Calculated properties

[r2SCAN+rVV10] Cs₂SbOF₅(110) (#8): γ_surf = 0.3 J m⁻²
[HSE06+D3] KW2O4F5 (I-42m): computed Eg (direct) = 5.22 eV, computed E_gap with SO coupling = 5.14 eV, density ρ = 5.15 g/cc, E_compound − E_competing phases = 43 meV atom⁻¹
[r2SCAN+rVV10] ScNa₃Cl₆ (#1): formation enthalpy = -2.3 eV atom⁻¹
[PBEsol] Os₁₀Ta₃Hf₂Sc₅(102) (#139): γ_surf = 3.1 J m⁻²